We ran HSE06 with spin–orbit coupling on the Ge–Si1−xGex (x = 0.6875) heterointerface, pseudomorphic on Ge(110) and found that its CBO (Si0.3125Ge0.6875 − Ge) is -0.0305 eV, its VBO (Ge − Si0.3125Ge0.6875) is 0.207 eV, its theoretical bandgap of Ge is 0.716 eV and its theoretical bandgap of Si0.3125Ge0.6875 is 0.893 eV.